Computed values

Formula	Case	Method	Remark	Result
monoclinic HfO2	La_Hf-Sc_Hf associate, charge -1, spin 1/2, about C1 symmetry, nucleus: Sc with 7 O at 2.03 to 2.63 Å, part of the defect, 2.04 Å from the atom with the most spin	hybrid DFT (HSE06)	this charge is never the stable one	N↑ − N↓ in the atom's Voronoi cell -0.012 electrons; Ns↑ − Ns↓ in the atom's PAW sphere -0.001 electrons; integrated p spin density inside the atomic PAW sphere -0.002 electrons; d-projected spin magnetization within the atom's PAW sphere -0.011 electrons
Si-I	Ti_i, charge 0, spin 1, about C3v symmetry, nucleus: Si with 4 Si at 2.36 Å, 5.96 Å from the atom with the most spin, mean of 3 alike	PBEsol on HSE06 geometries	the ground state is unsure	N↑ − N↓ in the atom's Voronoi cell 0.002 electrons
4H-SiC	Al_Si-Be_Si associate, 4H polytype, charge 0, spin 1/2, on the hexagonal site of Si and the quasi-cubic site of Si, about Cs symmetry, nucleus: C with 1 Be at 1.80 Å and 3 Si at 1.87 to 1.89 Å, 3.16 Å from the atom with the most spin	hybrid DFT (HSE06)	the ground state is unsure; may be spin-contaminated	N↑ − N↓ in the atom's Voronoi cell 0.107 electrons; Ns↑ − Ns↓ in the atom's PAW sphere 0.005 electrons; integrated p spin density inside the atomic PAW sphere 0.064 electrons